Computed values

[DFT-PBEsol] monoclinic Ta2WMo2Si3 in C2/c, hafnium-on-tantalum substitution, 1 out of 8: density of states within about 0.4 eV of the Fermi level = 0.503 states/eV per atom
[DFT-HSE06] rhombohedral LiFeO3 in R-3, neutral lithium vacancy, supercell of 40 atoms: calculated widest gap near the Fermi level = 2.014 eV, calculated gap between filled and empty levels = 0.000 eV, net spin moment of the cell = 1 μB, largest spin moment on one atom = 2.789 μB
[DFT-HSE06] orthorhombic Ga7P3As4 in Imm2, neutral arsenic vacancy (site 2 of 4), supercell of 28 atoms: calculated widest gap near the Fermi level = 0.439 eV, calculated gap between filled and empty levels = 0.000 eV
[r²SCAN+rVV10] trigonal Mo2V2STe7 in P3m1: density of states within about 0.4 eV of the Fermi level = 0.344 states/eV per atom, spin polarisation near the Fermi level = 26.40 %, largest spin moment on one atom = 1.359 μB
[DFT-HSE06] tetragonal BaCuBiAs (1 0 0) in P4/nmm, 4.4-Å-thick slab (remark: doubtful: it includes the strain energy of another functional's geometry): surface energy = 0.46 J/m²
[r²SCAN+D3(BJ)] PdSe6Br2 in P-1, Cl substituting for Br, 1 in 6: lattice constant a = 4.385 Å, lattice constant b = 7.586 Å, lattice constant c = 8.001 Å, mean distance from the doped site to its nearest neighbour = 2.335 Å, change in volume per atom = -0.492 %
[DFT-HSE06] orthorhombic Mg2Cd5HgS8 in Fmm2: volume = 24.8 Å³ per atom
[DFT-PBEsol] zinc-blende CdSe in F-43m: lattice constant a = 6.090 Å, density = 5.627 g/cm³, mean distance to the nearest neighbour = 2.637 Å, mean distance from Se to its 4 nearest neighbours = 2.637 Å [experiment: a = 6.077 Å (zinc blende, perpendicular to surface, X-ray diffraction), density 5.66 g/cm³ (zinc blende)]